First-principles data

Task: estimate the vdW-DF3-opt2 result for the (010) surface plane of TiMoAl2 [Imm2, No. 44] (12.6 Å film).
Answer: work function 4.53 eV

Task: estimate the HSE06 result for a (10-10)-oriented slab of Y3PTe2 (about 11 Å thick (on the ordered crystal's own axes), with S for the outermost Te).
Answer: work function 3.21 eV

Task: estimate the vdW-DF-cx result for the (101) surface of Y3Rh2Sn [P4/mmm] (9.7 Å film).
Answer: work function 3.45 eV

Task: estimate the HSE06 result for the (100) surface of Ti6CN2O3 [C2/m] (19.1 Å film).
Answer: work function 2.06 eV

Task: estimate the r2SCAN+SOC result for the (010) surface of La2YRhPd2Sn3 [Amm2] (6.5 Å film).
Answer: work function 2.59 eV

Task: estimate the r2SCAN result for the (10-10) surface of Sc3Rh2In3 [P-62m] (19.2 Å film).
Answer: work function 3.48 eV

Task: estimate the r2SCAN+SOC result for the (11-20) surface plane of Ba2PtCuZn6 [R-3m, No. 166] (9.9 Å film).
Answer: work function 3.33 eV

Task: estimate the vdW-DF2 result for the (11-20) surface plane of MgGa [P-6m2, No. 187] (4.7 Å film) (remark: doubtful).
Answer: work function 4.08 eV